First-principles data

crystal & system & functional & remark & result \\
\hline
hydroxylated monoclinic ZrO$_{2}$(-111) with 4.5 bridging OH/nm² & reaction O-H* + Hf(NEtMe)4 → O-Hf(NEtMe)3* + HNEtMe (first ligand exchange), 1.33 nm² supercell & rev-vdW-DF2//r2SCAN+rVV10 & r2SCAN+rVV10 missed its lab check on barriers; crowded by its periodic images & transition-state energy relative to the adsorbed state 0.22 eV; E$_{TS}$ relative to separated reactants -1.50 eV; E$_{a}$,rev (from adsorbed products) 0.90 eV \\
gaseous SiMe(NC4H8) & name: methyl(pyrrolidino)silicon & ωB97X-D3(BJ) & - & charge on the Si atom from Hirshfeld population analysis (HPA) 0.15 e; Hirshfeld charge of the methyl ligand -0.12 e; Hirshfeld charge on the pyrrolidino ligand -0.03 e \\